Q: What does PET-OMat-S (machine-learned potential) give for In2Al3P5 in R3m?
A: The bulk elastic modulus is 72 GPa.

Task: estimate the r²SCAN result for Co4MoTa in P-3m1, #164.
Answer: bulk elastic modulus 212 GPa

Task: estimate the HSE result for GeHf3Si2Ti3 in P-62m, #189.
Answer: bulk elastic modulus 153 GPa

Task: estimate the BEEF-vdW result for Br6Li2Pd in R-3, #148.
Answer: bulk elastic modulus 13 GPa

Task: estimate the MACE-MPA-0 (machine-learned potential) result for Ag3Al2Co2 in C2/m, #12.
Answer: bulk elastic modulus 105 GPa

Task: estimate the PET-OMat-S (machine-learned potential) result for AsAuC2Ti4 in P-6m2, #187.
Answer: bulk elastic modulus 157 GPa

Task: estimate the GGA-PBEsol result for BiC2GaSc4 in P-6m2, #187.
Answer: bulk elastic modulus 96 GPa

Q: What does MACE-MPA-0 (machine-learned potential) give for Nb3PtTa2 in Cmmm, #65?
A: The bulk elastic modulus is 205 GPa.

Q: What does PET-MAD-S 1.6 (machine-learned potential) give for Ag2RaS4Si in I222, #23 (remark: doubtful: it relaxed to a cell whose proportions differ from the given one's by over 8%)?
A: The bulk elastic modulus is 49 GPa.

Q: What does PET-MAD-S 1.6 (machine-learned potential) give for Au2CuLa2 in C2/m, #12?
A: The bulk elastic modulus is 63 GPa.

Q: What does PET-OMat-S (machine-learned potential) give for CrRhPd6 in P4/mmm (remark: not the ground state)?
A: The bulk elastic modulus is 110 GPa.

Task: estimate the MEAM (force field) result for MnNi2 in P21/m, #11.
Answer: bulk elastic modulus 177 GPa

Q: What does r²SCAN give for NiAs-type IrSn in P63/mmc, #194?
A: The bulk elastic modulus is 172 GPa.

Q: What does HSE give for Li2Ga2SiS6 in Cc (on the lattice of Li2In2SiS6)?
A: The bulk elastic modulus is 23 GPa.

Task: estimate the MACE-MPA-0 (machine-learned potential) result for NaLiSe in Cmme.
Answer: bulk elastic modulus 25 GPa

Q: What does GGA-PBEsol give for La2PtCuAl4 in Amm2?
A: The bulk elastic modulus is 84 GPa.

Q: What does GGA-PBEsol give for YGaPbSi in P4/mmm?
A: The bulk elastic modulus is 66 GPa.

Q: What does MACE-MPA-0 (machine-learned potential) give for AsNbO2Sr in P4/mmm, #123?
A: The bulk elastic modulus is 122 GPa.

Task: estimate the GGA-PBEsol result for O6P2Ra in P-31m, #162.
Answer: bulk elastic modulus 143 GPa

Q: What does MACE-MPA-0 (machine-learned potential) give for Ru4Ti3Zr in C2/m, #12?
A: The bulk elastic modulus is 204 GPa.

Q: What does HSE give for BiFeO6SrTi in R3, #146 (remark: not the ground state)?
A: The bulk elastic modulus is 116 GPa.

Task: estimate the PET-OMat-S+D3(BJ) (machine-learned potential) result for HgMg2S5Zn2 in I-4m2, #119.
Answer: bulk elastic modulus 65 GPa

Task: estimate the r²SCAN result for Au2CaMn in Fm-3m, #225.
Answer: bulk elastic modulus 76 GPa

Q: What does GGA-PBEsol give for CsHg2PRbSb in P-3m1, #164?
A: The bulk elastic modulus is 26 GPa.

Task: estimate the HSE result for GaLa3 in P4/mmm, #123 (remark: doubtful: it relaxed to a cell whose proportions differ from the given one's by over 8%).
Answer: bulk elastic modulus 31 GPa

Q: What does GGA-PBEsol give for Li2Nb2SSe3 in P3m1, #156?
A: The bulk elastic modulus is 78 GPa.

Task: estimate the MACE-MPA-0 (machine-learned potential) result for PbS3Zr in Pm-3m, #221.
Answer: bulk elastic modulus 66 GPa

Task: estimate the r²SCAN result for Nb6MnMg in Pm-3 (on the lattice of Nb6MnAl).
Answer: bulk elastic modulus 184 GPa

Task: estimate the PET-OMat-S (machine-learned potential) result for Cr4FeCoAl6 in Amm2 (remark: not the ground state).
Answer: bulk elastic modulus 139 GPa

Task: estimate the r²SCAN result for GeRa2SiSr2 in P-4m2, #115 (in the unit cell of Ba2Sr2SiGe).
Answer: bulk elastic modulus 28 GPa

Q: What does GGA-PBEsol give for Al5S4Se in Immm, #71?
A: The bulk elastic modulus is 74 GPa.

Q: What does SevenNet-0 (machine-learned potential) give for CrMn2S6Si in R3, #146?
A: The bulk elastic modulus is 71 GPa.